Computed values

1. PtSn3P2 (space group P1): PBE DOS near E_F (about ±0.4 eV) 0.174 states/eV per atom
2. CdI2-type FeI₂: rev-vdW-DF2 DOS near E_F (about ±0.4 eV) 1.061 states/eV per atom, spin polarization around the Fermi energy -80.31 %, largest local magnetic moment (spin contribution) 3.360 μB; vs experiment: ordered moment 3.7 μB (CdI2 type, for Fe)
3. NbW₂MoSe₈ (space group P-6m2), neutral selenium antisite on the tungsten site, 36 atoms per supercell: GFN1-xTB (tight binding) DOS near E_F (about ±0.4 eV) 0.394 states/eV per atom
4. Hf₃Ti₂N₅ (space group R-3m): PBE DOS near E_F (about ±0.4 eV) 0.374 states/eV per atom
5. Ti4C3 (space group C2/m), neutral C vacancy (5-fold site), under +3% of biaxial strain in the (10-10) plane, 28-atom cell: PBEsol DOS near E_F (about ±0.4 eV) 0.710 states/eV per atom
6. Fe₂AlB₂ (space group Cmmm): LDA (remark: doubtful: the average over energy may be far from the value at the Fermi level itself, and can even change the other way) DOS near E_F (about ±0.4 eV) 0.441 states/eV per atom
7. Si₄GeSn₃ (space group P2), arsenic-for-tin substitution (next to 2 Si and 2 Sn), 16.7% As doping: PBE DOS near E_F (about ±0.4 eV) 0.171 states/eV per atom
8. Mo₃ReS₈ (space group Pmm2): PBE+rVV10L DOS near E_F (about ±0.4 eV) 0.240 states/eV per atom
9. Hf5C3N2 (space group R-3m): PBE (remark: doubtful: it relaxed to a cell whose proportions differ from the given one's by over 8%) DOS near E_F (about ±0.4 eV) 0.230 states/eV per atom
10. Pt₂Al₃ (space group P-3m1), neutral platinum antisite on the aluminum site (11-fold site), biaxial ε_∥ = -0.8% on (0001), 45 atoms/cell: r2SCAN DOS near E_F (about ±0.4 eV) 0.208 states/eV per atom
11. Ge-IV, substitutional antimony impurity, 12.5% Sb doping: GFN1-xTB (tight binding) DOS near E_F (about ±0.4 eV) 0.345 states/eV per atom
12. Ge₂SSe₃, 2D sheet: PBE DOS near E_F (about ±0.4 eV) 0.234 states/eV per atom
13. MoAs₂ (space group C2/m): LAK DOS near E_F (about ±0.4 eV) 0.320 states/eV per atom
14. 3C-Ag, neutral carbon interstitial defect, 27 atoms per supercell: LDA (remark: doubtful) DOS near E_F (about ±0.4 eV) 0.295 states/eV per atom
15. InGaSb₂ (space group Cm): r2SCAN DOS near E_F (about ±0.4 eV) 0.364 states/eV per atom
16. HfTiN (space group Pmn21), neutral Ti vacancy, 24-atom cell: r2SCAN DOS near E_F (about ±0.4 eV) 0.521 states/eV per atom